[r²SCAN] La2Pt3AuSb4 (P-4m2): closest Pt–Sb contact distance = 2.60 Å, closest Au–Sb contact distance = 2.74 Å, closest La–Pt contact distance = 3.44 Å
[r2SCAN+rVV10] TlHgScCl6 (P-31c): closest Sc–Cl contact distance = 2.50 Å, closest Hg–Cl contact distance = 2.67 Å, closest Tl–Cl contact distance = 3.14 Å
[r2SCAN+rVV10] YCoBr (P-3m1): dNN(Co–Co) = 2.26 Å, closest Y–Co contact distance = 2.88 Å, closest Y–Br contact distance = 2.94 Å
[r2SCAN+rVV10] C10H13NO3 (P-1): closest H–N contact distance = 1.02 Å, closest C–H contact distance = 1.09 Å, closest C–O contact distance = 1.22 Å, closest C–N contact distance = 1.36 Å, dNN(C–C) = 1.40 Å
[r²SCAN] KCu4(PO4)3 (P-1): closest P–O contact distance = 1.50 Å, closest Cu–O contact distance = 1.88 Å, closest K–O contact distance = 2.69 Å
[r²SCAN] SrIrPdAl2 (P4/nmm): closest Ir–Al contact distance = 2.52 Å, closest Pd–Al contact distance = 2.52 Å, closest Sr–Ir contact distance = 3.32 Å
[r2SCAN+rVV10] NaCl-type HoBi: closest Ho–Bi contact distance = 3.12 Å
[r²SCAN] YMg6Zn6 (Immm): dNN(Zn–Zn) = 2.66 Å, closest Mg–Zn contact distance = 2.77 Å, dNN(Mg–Mg) = 2.85 Å, closest Y–Mg contact distance = 3.24 Å
[r²SCAN] MnPdAu4 (C2/m): dNN(Au–Au) = 2.79 Å, closest Mn–Au contact distance = 2.79 Å, closest Mn–Pd contact distance = 2.80 Å
[r²SCAN] Y2CuGa (P4/mmm): closest Y–Cu contact distance = 3.01 Å, closest Y–Ga contact distance = 3.09 Å
[r²SCAN] Mn3C (P6322): closest Mn–C contact distance = 2.00 Å
[r²SCAN] La4PdPt (P4/mcc): closest La–Pt contact distance = 3.12 Å, closest La–Pd contact distance = 3.16 Å
[r2SCAN+rVV10] CsRb(SH)2 (Pm): closest H–S contact distance = 1.35 Å, closest Cs–S contact distance = 3.45 Å, closest Rb–S contact distance = 3.50 Å
[r2SCAN+rVV10] CsBaSbSe4 (P21/m): closest Sb–Se contact distance = 2.47 Å, closest Ba–Se contact distance = 3.31 Å, closest Cs–Se contact distance = 3.65 Å
[r²SCAN] Sc6BiAs2Se3 (C2/m): closest Sc–As contact distance = 2.68 Å, closest Sc–Se contact distance = 2.69 Å, closest Sc–Bi contact distance = 2.89 Å
[r²SCAN] SrCaNi10 (Pmmm): dNN(Ni–Ni) = 2.38 Å, closest Ca–Ni contact distance = 2.80 Å, closest Sr–Ni contact distance = 2.89 Å
[r²SCAN] MnFe5Ge3 (P-31m): closest Fe–Ge contact distance = 2.38 Å, dNN(Fe–Fe) = 2.57 Å, dNN(Mn–Mn) = 2.57 Å
[r2SCAN+rVV10] Cs2RbTlBi2 (Ibam): closest Tl–Bi contact distance = 3.08 Å, closest Rb–Bi contact distance = 3.67 Å, closest Cs–Bi contact distance = 3.81 Å
[r2SCAN+rVV10] C13H16N2O2 (Cc): closest H–O contact distance = 1.01 Å, closest H–N contact distance = 1.02 Å, closest C–H contact distance = 1.08 Å, closest C–O contact distance = 1.24 Å, closest C–N contact distance = 1.29 Å, dNN(C–C) = 1.38 Å
[r²SCAN] Li2Nb2SeS3 (P3m1): closest Nb–S contact distance = 2.51 Å, closest Li–S contact distance = 2.54 Å, closest Nb–Se contact distance = 2.60 Å
[r²SCAN] In3Ga2F9 (R-3c): closest Ga–F contact distance = 1.84 Å, closest In–F contact distance = 2.53 Å
[r2SCAN+rVV10] Si3PH9 (P21/c): closest Si–H contact distance = 1.48 Å, closest Si–P contact distance = 2.25 Å
[r²SCAN] AlZr6N4 (Cmcm): closest Zr–N contact distance = 2.23 Å, closest Al–Zr contact distance = 2.73 Å
[r2SCAN+U] Cu3FeCmTi3O12 (R-3): closest Ti–O contact distance = 1.94 Å, closest Cu–O contact distance = 1.96 Å, closest Fe–O contact distance = 2.02 Å, Cm–O nearest-neighbor distance = 2.59 Å